r²SCAN gives V2TiO5(001) surface (Cmcm) (9.7 Å thin film) (remark: doubtful: the result may have an error that comes from the set-up or the analysis) a largest spin moment on one atom of 1.559 μB. GGA-PBEsol gives a neutral missing lutetium atom in LuBiO4 (C2/c) (supercell of 24 atoms) (remark: doubtful: the cell isn't fully relaxed) a net spin moment of the cell of 3 μB and a largest spin moment on one atom of 0.626 μB. WC predicts that Ti5P3 (P63/mcm) has a density of states within about 0.4 eV of the Fermi level of 0.865 states/eV per atom. HSE predicts that a (001) slab of MgY2Se3 (~9 Å thick, indexed on the ordered crystal's axes, outermost Y replaced by Lu) has a work function of 2.18 eV. HSE12 predicts that a neutral missing palladium atom in PtPdSi (Pnma) (supercell of 24 atoms) has a density of states within about 0.4 eV of the Fermi level of 0.148 states/eV per atom. GGA-PBEsol predicts that the (010) surface of Mg2AgInS4 (Cm) (4.1 Å film) has a surface energy of 0.43 J/m2. HSE gives a neutral missing rhodium atom (site 2 of 2) in WMoRh2 (Pmm2) (pure-element reservoirs, 32-atom supercell) (remark: doubtful: it includes the strain energy of another functional's geometry) a formation energy of 3.89 eV. HSE gives PtNi3Si5 (P3m1) a density of states within about 0.4 eV of the Fermi level of 0.235 states/eV per atom. r2SCAN+SOC gives a neutral zinc-on-rhodium antisite in Ca2Rh3Zn (R-3m) (pure-element reservoirs, 24-atom supercell) a formation energy of -0.17 eV. BEEF-vdW gives Bi3Sb3S4Te5 (P1) (remark: doubtful: it includes the strain energy of another functional's geometry) a formation energy of -0.20 eV/atom. r²SCAN predicts that MgLaPd2Al (P4/nmm) has a lattice constant a of 4.319 Å, a lattice constant c of 11.12 Å, a density of 6.456 g/cm³, a mean distance to the nearest neighbour of 2.725 Å and a shortest distance between two atoms of 2.503 Å. r²SCAN predicts that TaWMo2P4 (P3m1) has a formation energy of -0.70 eV/atom. SOGGA predicts that a neutral Pt vacancy (site 3 of 3) in Pt5In (C2/m) (36-atom cell, In-rich) (remark: doubtful: it includes the strain energy of another functional's geometry) has a formation energy of 0.67 eV. GGA-PBEsol predicts that CaSc2Pd2 (P4/mbm) has a shear modulus (Hill average) of 19.41 GPa, a Young's modulus (Hill average) of 53.76 GPa, an elastic constant C11 of 102.2 GPa, an elastic constant C12 of 77.81 GPa, an elastic constant C13 of 62.55 GPa and an elastic constant C33 of 94.50 GPa. HSE predicts that In3Se4 (Fd-3m) has a volume of 27.7 Å³/atom. HSE predicts that bromine incorporated on the chlorine sublattice (next to 1 V) in K2VCl3F (Immm) (on 1 of 15 sublattice sites) (remark: not the ground state) has a calculated widest gap near the Fermi level of 3.168 eV, a calculated gap between filled and empty levels of 3.168 eV, a net spin moment of the cell of 15 μB and a largest spin moment on one atom of 2.405 μB.